DFT results

Within r2SCAN meta-GGA, Zn₅NiSc₆ (No. 65) is found to have a lightness (L*) of 73, a CIELAB red-green coordinate a* of 0.00, a b* coordinate in CIELAB colour space of 0.00 and a C* value in CIELAB color space of 0.00. RhSrBaAs (No. 38) was studied in r²SCAN+rVV10, where its lightness (L*) equals 75, its CIELAB red-green coordinate a* equals 2, its b* coordinate in CIELAB colour space equals 10 and its C* value in CIELAB color space equals 10. AlCu₂La (No. 194) was studied in r2SCAN meta-GGA, where its lightness (L*) equals 81, its CIELAB red-green coordinate a* equals -1, its b* coordinate in CIELAB colour space equals 9 and its C* value in CIELAB color space equals 10. Within r2SCAN meta-GGA, W₃Ta₄Ti₂ (No. 164) is found to have a lightness (L*) of 74, a CIELAB red-green coordinate a* of 1, a b* coordinate in CIELAB colour space of 1 and a C* value in CIELAB color space of 1. Within r2SCAN meta-GGA, Zn₅Rh₂Y₄ (No. 10) is found to have a lightness (L*) of 82, a CIELAB red-green coordinate a* of 0.00, a b* coordinate in CIELAB colour space of 7 and a C* value in CIELAB color space of 7. Within r2SCAN meta-GGA, MgZrInGa (Pmmm) is found to have a lightness (L*) of 79, a CIELAB red-green coordinate a* of -1, a b* coordinate in CIELAB colour space of -2 and a C* value in CIELAB color space of 2. Mo₂VTaB₄ (No. 38) was studied in r2SCAN meta-GGA, where its lightness (L*) equals 77, its CIELAB red-green coordinate a* equals 1, its b* coordinate in CIELAB colour space equals 5 and its C* value in CIELAB color space equals 5. Within r2SCAN meta-GGA, TiTaMoCo (F-43m) is found to have a lightness (L*) of 81, a CIELAB red-green coordinate a* of -2, a b* coordinate in CIELAB colour space of -3 and a C* value in CIELAB color space of 3. Zn₂Cu₃Ta (No. 123) was studied in r2SCAN meta-GGA, where its lightness (L*) equals 79, its CIELAB red-green coordinate a* equals 16, its b* coordinate in CIELAB colour space equals 22 and its C* value in CIELAB color space equals 27. Within r2SCAN meta-GGA, Ca2PtAu3Ga4 (P-4m2) is found to have a lightness (L*) of 87, a CIELAB red-green coordinate a* of -2, a b* coordinate in CIELAB colour space of 7 and a C* value in CIELAB color space of 7. AuPtMg₂ (No. 123) was studied in r2SCAN meta-GGA, where its lightness (L*) equals 90, its CIELAB red-green coordinate a* equals 0.00, its b* coordinate in CIELAB colour space equals 1 and its C* value in CIELAB color space equals 1. Within r2SCAN meta-GGA, Pd₄Ag₃YO₁₂ (No. 204) is found to have a lightness (L*) of 72, a CIELAB red-green coordinate a* of -5, a b* coordinate in CIELAB colour space of 5 and a C* value in CIELAB color space of 7. Within r2SCAN meta-GGA, Sn₆AcLa (No. 123) is found to have a lightness (L*) of 87, a CIELAB red-green coordinate a* of 1, a b* coordinate in CIELAB colour space of 2 and a C* value in CIELAB color space of 2. Within r2SCAN meta-GGA, AgSr₂Ge₃ (No. 69) is found to have a lightness (L*) of 72, a CIELAB red-green coordinate a* of -2, a b* coordinate in CIELAB colour space of -2 and a C* value in CIELAB color space of 2. Within r2SCAN meta-GGA, NiLaC (No. 131) is found to have a lightness (L*) of 72, a CIELAB red-green coordinate a* of -5, a b* coordinate in CIELAB colour space of 1 and a C* value in CIELAB color space of 5. CaNi2Ir3 (P6/mmm) was studied in r2SCAN meta-GGA, where its lightness (L*) equals 85, its CIELAB red-green coordinate a* equals 0.00, its b* coordinate in CIELAB colour space equals -3 and its C* value in CIELAB color space equals 3. Within r2SCAN meta-GGA, Ta3W2Mo (P4/mmm) is found to have a lightness (L*) of 75, a CIELAB red-green coordinate a* of 4, a b* coordinate in CIELAB colour space of 0.00 and a C* value in CIELAB color space of 4. RhMgGe (No. 139) was studied in r2SCAN meta-GGA, where its lightness (L*) equals 74, its CIELAB red-green coordinate a* equals 5, its b* coordinate in CIELAB colour space equals -3 and its C* value in CIELAB color space equals 6. Within r²SCAN+rVV10, PdCo₂Se₆ (No. 12) is found to have a lightness (L*) of 77, a CIELAB red-green coordinate a* of -3, a b* coordinate in CIELAB colour space of -2 and a C* value in CIELAB color space of 3. Al₃Pt₇ (No. 12) was studied in r2SCAN meta-GGA, where its lightness (L*) equals 80, its CIELAB red-green coordinate a* equals -1, its b* coordinate in CIELAB colour space equals 0.00 and its C* value in CIELAB color space equals 1. Within r2SCAN meta-GGA, InGa (C2/m) is found to have a lightness (L*) of 93, a CIELAB red-green coordinate a* of -1, a b* coordinate in CIELAB colour space of 0.00 and a C* value in CIELAB color space of 1. Within r2SCAN meta-GGA, AgCu₇ (No. 123) is found to have a lightness (L*) of 85, a CIELAB red-green coordinate a* of 1, a b* coordinate in CIELAB colour space of 9 and a C* value in CIELAB color space of 9. In₅PtLa (No. 123) was studied in r2SCAN meta-GGA, where its lightness (L*) equals 84, its CIELAB red-green coordinate a* equals 1, its b* coordinate in CIELAB colour space equals 4 and its C* value in CIELAB color space equals 4. Within r2SCAN meta-GGA, AlCu₄ (No. 87) is found to have a lightness (L*) of 87, a CIELAB red-green coordinate a* of 12, a b* coordinate in CIELAB colour space of 29 and a C* value in CIELAB color space of 31.